When a substitutional Ho impurity at the Cd site in K2CdO2 in Pbcn, orthorhombic is calculated with r2SCAN with HSE06 band edges (remark: 4f levels left out), the charge-state transition level (+/0) referenced to the VBM is 2.67 eV and the charge-state transition level (+/0) under the CBM is 0.06 eV. We ran DD-RSH-CAM on Tl on Pb's site in PbTiO3 in C2/c and found that its charge-state transition level (+/-) referenced to the VBM is 1.49 eV and its charge-state transition level (+/-) under the CBM is 3.26 eV.